1. ZrO2 (P42/nmc, no. 137), Y_Zr, best-case growth conditions for incorporation, μ_Y = -8.47 eV and μ_Zr = -8.96 eV with the elemental standard states as zero: r2SCAN with HSE06 band edges (remark: not checked against measurements) E_f(q = -1, EF = E_VBM) 2.95 eV, defect formation energy with EF halfway between the VBM and CBM 0.09 eV
2. Al7InN8 (Cm, no. 8), Ta_i, ordered alloy, μ(Ta) = -3.05 eV vs. the pure element: r2SCAN with HSE06 band edges (remark: a lower state may be missing; not checked against measurements) E_f(q = +2, EF = E_VBM) 5.86 eV, E_f(q = +1, EF = E_VBM) 9.36 eV, E_f(q = 0, EF = E_VBM) 12.96 eV, E_f(q = -1, EF = E_VBM) 17.59 eV, E_f(q = -2, EF = E_VBM) 22.46 eV
3. A-La2O3, Ar_i, dopant-favourable growth limit, μ_Ar − μ_Ar(elemental) = 0 eV: r2SCAN with HSE06 band edges (remark: a lower state may be missing; not checked against measurements) E_f(q = +1, EF = E_VBM) 3.69 eV, E_f(q = 0, EF = E_VBM) 4.00 eV
4. 4H-SiC (P63mc, no. 186), Au_i, dopant-favourable growth limit, μ_Au − μ_Au(elemental) = 0 eV: r2SCAN with HSE06 band edges (remark: a lower state may be missing; an unsure finite-size correction; the guest may have taken a host atom's site; not checked against measurements) E_f(q = +3, EF = E_VBM) 7.52 eV